When Mg on B's site next to Si on B's site in BN in F-43m (charge +1, spin 1/2, about Cs symmetry, nucleus: B with 4 N at 1.55 to 1.57 Å, 2.7 Å from the atom with the most spin) is calculated with hybrid DFT (HSE06) (remark: in a test radical the isotropic part was over 25% off the all-electron value), the smallest-magnitude principal value of the ¹¹B hyperfine tensor is -2.98 MHz, the boron-11 HFC principal value (second largest in magnitude) is -4.58 MHz, the ¹¹B hyperfine tensor eigenvalue of largest magnitude is -5.42 MHz and the core-polarization correction to the ¹¹B Fermi-contact hyperfine coupling is 0.51 MHz.